Calculated properties

* Dy$_{3}$CoGaS$_{7}$ in #173: r2SCAN meta-GGA average QTAIM atomic volume of Dy 15.6 Å³, average QTAIM atomic volume of Co 10.5 Å³, average QTAIM atomic volume of Ga 11.4 Å³, average QTAIM atomic volume of S 25.0 Å³
* La$_{2}$PtCu$_{4}$Ga$_{3}$ in #115: r2SCAN meta-GGA lightness in the CIE L*a*b* color space 80, a* coordinate in CIELAB color space 3, CIELAB b* 6, CIELAB chroma C* 7